Simulation summary

r2SCAN meta-GGA gives ZrNi2Ga on β-Ga2O3(100) an interface energy of -0.82 J/m².

r2SCAN meta-GGA gives a TiCr2/GaAs(001) Schottky contact an interface energy of 0.35 J/m².

r²SCAN+rVV10 predicts that a film of cubic BaF2(110) on rutile IrO2(100) (remark: an idealized interface; this method failed its lab check) has an inverse interface capacitance with frozen ions of 8.2 m²/F and an added equivalent oxide thickness with frozen ions of 2.8 Å.

r²SCAN+rVV10 with HSE06 band edges gives ZrS2 monolayer on a Mg(0001) electrode (remark: this method failed a lab check: a barrier's change between two contacts, against spectra) an electron barrier of 0.339 eV and a hole barrier of 1.647 eV.

r²SCAN with HSE06 band edges predicts that a PtZn/InAlAs2(001) Schottky contact (remark: this method failed its lab check) has an electron barrier of 0.51 eV and a hole barrier of 0.85 eV.

HSE06+SOC gives Al0.375Ga0.625Sb/Al0.9375Ga0.0625Sb on In0.25Al0.75Sb(001) an electron barrier from the first layer into the second of 0.256 eV, a hole barrier from the first layer into the second of 0.293 eV, a theoretical first layer's gap of 0.772 eV and a theoretical second layer's gap of 1.320 eV.

r²SCAN+rVV10 gives a film of cubic FeNi3(100) on tetragonal HfO2(001) (remark: this method failed a lab check: work of separation) a work of separation of 1.89 J/m².

r2SCAN meta-GGA predicts that amorphous Hf0.8Ba0.2O1.8 on 4H-SiC (remark: a learned potential made the glass) has an insulator density of 7.847 g/cm³ and an insulator's optical permittivity of 3.742.

r2SCAN meta-GGA predicts that a Ga2O3/InAlAs2 gate stack (remark: a learned potential made the glass; this method failed its lab check) has an insulator density of 4.987 g/cm³ and an insulator's optical permittivity of 3.396.

a dielectric-dependent hybrid+SOC predicts that the interface of BiSc0.5Al0.5O3 with Ba0.5Ca0.5Hf0.25Ti0.75O3 on BiSc0.5Al0.5O3(001) has a hole barrier from the first layer into the second of 1.260 eV, a theoretical first layer's gap of 3.158 eV and a theoretical second layer's gap of 3.617 eV.

r2SCAN meta-GGA predicts that interstitial F at the GeO2/Ge(111) interface (2D concentration of 1.79×10¹⁴ atoms per cm²) (remark: another sort of site lies lower; a nearly equal site gives another shift; includes band bending; an idealized interface; this method failed its lab check) has a potential step from the dopant (rise of GeO2's bands against Ge's) of 0.45 eV.

r²SCAN+rVV10 gives a film of cubic GaAs(110) on orthorhombic InOF(100) a work of separation of 1.09 J/m², a shortest distance across of 1.88 Å and an interface dipole of -1.13 eV.